r2SCAN meta-GGA run on RuO2/AlN(000-1) finished: interface energy = -3.01 J/m²
r2SCAN meta-GGA run on La5Si3/Si(001), with Se segregation finished: interface energy = -0.57 J/m²
r2SCAN meta-GGA run on Ta5Si3 on Si(001), with segregated Ti finished: interface energy = 1.24 J/m²
r2SCAN meta-GGA run on YS on β-Ga2O3(100) finished: interface energy = -2.90 J/m²
r2SCAN meta-GGA run on NbCr2/SiGe(110) finished: interface energy = 0.34 J/m²
r2SCAN meta-GGA run on YIr2 on Si(110) finished: interface energy = -0.15 J/m²
r2SCAN meta-GGA run on Zr3Si2/Si(111), with Zn segregation finished: interface energy = 0.74 J/m²
r2SCAN meta-GGA run on ZrRu/AlGaN2(0001) finished: interface energy = 1.72 J/m²
r2SCAN meta-GGA run on Nb2AlC/Si(001) finished: interface energy = 0.62 J/m²
r2SCAN meta-GGA run on Li on Ge(110) finished: interface energy = -1.75 J/m²
r2SCAN meta-GGA run on ScH2/AlN(000-1) finished: interface energy = 1.67 J/m²
r2SCAN meta-GGA run on Cu on SiGe(110) finished: interface energy = 0.90 J/m²
r2SCAN meta-GGA run on PdTe2/GaN(000-1) finished: interface energy = 1.27 J/m²
r2SCAN meta-GGA run on RuZn3/InAs(001) finished: interface energy = 0.76 J/m²
r2SCAN meta-GGA run on Mg5Ga2/ZnO(000-1) finished: interface energy = -5.14 J/m²
r2SCAN meta-GGA run on PdSi/Si(111), with In segregation finished: interface energy = 0.86 J/m²
r2SCAN meta-GGA run on Hf2Si/Si(110), with Pt segregation finished: interface energy = 0.37 J/m²
r2SCAN meta-GGA run on LaRh3/ZnO(10-10) finished: interface energy = -1.00 J/m²
r2SCAN meta-GGA run on NiSi2/Si(110), with Ba segregation finished: interface energy = 0.86 J/m²
r2SCAN meta-GGA run on ScCo on 6H-SiC(0001) finished: interface energy = 1.56 J/m²
r2SCAN meta-GGA run on ErZn12/6H-SiC(0001) finished: interface energy = 1.93 J/m²
r2SCAN meta-GGA run on NbPd3/ZnO(000-1) finished: interface energy = 0.75 J/m²
r2SCAN meta-GGA run on HfAl3/6H-SiC(000-1) finished: interface energy = 1.83 J/m²
r2SCAN meta-GGA run on VCoSi on H-terminated diamond(001) finished: interface energy = 2.64 J/m²